Simulation summary

Crystal & Space group & Method & Calculated smallest vertical gap minus fundamental gap at the optimally tuned hybrid level [eV] \\
\hline
SbAsO4 & P21/m & an optimally tuned hybrid (PBE-based, with a spin-orbit correction) & 0.25 \\
Na$_3$Cu$_3$P$_2$ (sodium copper phosphide) & #166 & an optimally tuned hybrid (PBE-based, with a spin-orbit correction) & 0.25 \\